First-principles data

Crystal, Case, Method, Remark, Result
fluorinated wurtzite ZnO(10-10) (11.9 F nm⁻²), "etch step *ZnF + *O + HF(g) + HF(g) → *ZnF-F + *O-H + HF(g), where F is shared with Zn and Zn (HF splitting its H-F bond over ZnF and O, with a second HF as the proton's relay), site Zn initially bonded to O (1.88 Å), O (1.93 Å), O (1.99 Å) and F (2.05 Å), 1.34 nm² cell", r2SCAN+rVV10, "not checked against measurements; the surface is metastable, as it has a lower form", "co-adsorption energy of both molecules before reaction (negative if bound) -1.29 eV; reaction energy (from the separated reactants to the separated products) -1.13 eV; reaction energy (from the separated reactants to the adsorbed products, before desorption) -1.86 eV; desorption energy of the gaseous product 0.73 eV"
TMS-functionalized amorphous SiO2 with 2.1 O-TMS groups/nm² and 2.1 OH groups/nm², "etch step (*O)3Si(OH) + HF(g) + HF(g) → (*O)3SiF + HF(g) + H2O(g) (HF replacing OH, with a second HF as the proton's relay), initial d(Si-O) = 1.60, 1.61, 1.62, 1.65 Å at the reacting Si, 1.62 Å bond broken, cell area 1.45 nm²", RPBE//r2SCAN+rVV10, not checked against measurements; one patch of a glass that a learned potential made; one site of one small amorphous model, "co-adsorption energy of both molecules before reaction (negative if bound) -0.31 eV; reaction energy (from the separated reactants to the separated products) -0.22 eV; reaction energy (from the separated reactants to the adsorbed products, before desorption) 0.02 eV; desorption energy of both gaseous products -0.24 eV"
beta-Si3N4 (0001) surface bearing 6.0 NH2 and 6.0 NH per nm², "etch step (*N)2TiF2 + HF(g) + H2O(g) → (*N)TiF3 + *NH + H2O(g) (HF breaking the Ti-N back bond, with H2O as the proton's relay; once the site has reacted with 1 HF; Ti in place of the reacting Si atom; the site also has a dative bond to *NH2), 1.50 nm^2 surface supercell", rev-vdW-DF2//r2SCAN+rVV10, not checked against measurements; a proton is already shared or passed in the adsorbed state, co-adsorption energy of both molecules before reaction (negative if bound) -1.36 eV
GaN(0001) with 0.75 ML Cl (relative to top-layer Ga), "etch step *GaCl + *N + HF(g) + H2O(g) → *GaCl-F + *N-H + H2O(g), where F is shared with Ga and Ga (HF splitting its H-F bond over GaCl and N, with H2O as the proton's relay), N site, starting N-Ga bonds (Å): 1.93, 1.94, 1.95, 1.98, cell 1.05 nm²", RPBE//r2SCAN+rVV10, not checked against measurements; other bonds change too; the polar slab has an unscreened field, co-adsorption energy of both molecules before reaction (negative if bound) 0.19 eV
"dimer-reconstructed (100) face of Si0.5Ge0.5 with OH bound to each dimer's silicon atom and H to its germanium partner, alternating sides along the row", "etch step (*GeH)(*Si)2Si(OH) + HF(g) + HF(g) → (*GeH)(*Si)2SiF + HF(g) + H2O(g) (HF replacing OH, with a second HF as the proton's relay), scission of the 1.66 Å bond at the Si center initially coordinated by one O (1.66 Å), two Si (2.35, 2.36 Å) and one Ge (2.47 Å), 1.22 nm² cell", r2SCAN+rVV10, not checked against measurements; one random arrangement of the alloy, "co-adsorption energy of both molecules before reaction (negative if bound) -1.46 eV; reaction energy (from the separated reactants to the separated products) -0.40 eV; reaction energy (from the separated reactants to the adsorbed products, before desorption) -1.26 eV; desorption energy of both gaseous products 0.86 eV"
slab of Ge(111) whose top-layer atoms are each capped with one H, "etch step (*Ge)GeF3 + HF(g) + H2O(g) → *GeH + GeF4(g) + H2O(g) (HF breaking the last Ge-Ge back bond, with H2O as the proton's relay; once the site has reacted with 2 HF), supercell cross-section 1.25 nm²", HSE06-D3(BJ)//r2SCAN+rVV10 with a ωB97M-V cluster correction, not checked against measurements, co-adsorption energy of both molecules before reaction (negative if bound) -0.89 eV
"AlN(10-10), with one OH on each top Al and one H on each top N", "etch step *Al + *OH + HCl(g) + H2O(g) → *Al-Cl + H2O(g) + H2O(g) (HCl turning OH into H2O, with H2O as the proton's relay), 0.93 nm² cell", RPBE//r2SCAN+rVV10, "not checked against measurements; the surface is metastable, as it has a lower form", "co-adsorption energy of both molecules before reaction (negative if bound) -0.21 eV; reaction energy (from the separated reactants to the separated products) -0.09 eV; reaction energy (from the separated reactants to the adsorbed products, before desorption) -0.29 eV; desorption energy of both gaseous products 0.20 eV"
slab of Si(110) whose top-layer atoms are each capped with one H, "etch step (*Si)(*SiH)2SiH + H2O(g) + H2O(g) → (*SiH)2SiH(OH) + *SiH + H2O(g) (H2O breaking the Si-Si back bond, with a second H2O as the proton's relay), supercell cross-section 1.25 nm²", RPBE//r2SCAN+rVV10, not checked against measurements, "co-adsorption energy of both molecules before reaction (negative if bound) -0.07 eV; reaction energy (from the separated reactants to the separated products) 0.17 eV; reaction energy (from the separated reactants to the separated products, at the best site found) 0.05 eV; reaction energy (from the separated reactants to the adsorbed products, before desorption) 0.03 eV; desorption energy of the gaseous product 0.14 eV"
fluorine-covered rutile TiO2(110) slab with 5.2 atop and 5.2 bridge-site F atoms per nm², "etch step *TiF + *O + HF(g) + H2O(g) → *TiF-F + *O-H + H2O(g) (HF splitting its H-F bond over TiF and O, with H2O as the proton's relay), 1.15 nm^2 surface supercell", r2SCAN+rVV10, "not checked against measurements; sensitive to the slab's thickness; the surface is metastable, as it has a lower form", co-adsorption energy of both molecules before reaction (negative if bound) -0.88 eV; reaction energy (from the separated reactants to the separated products) 0.63 eV